DFT results

r²SCAN+rVV10 predicts that MgPt3 (Cmmm) has an electronic density of states near the Fermi level (within about 0.4 eV) of 0.625 states/eV per atom.